formula	space group	case	functional	result
Ti3RhCo8	P2/m	-	PBEsol	calculated energy gap 0.00 eV
Au3Pd4Y	Pmma, No. 51	silver at the gold position (site 2 of 3), sublattice concentration 1/12	MACE-MPA-0 (machine-learned potential)	energy of substitution 0.33 eV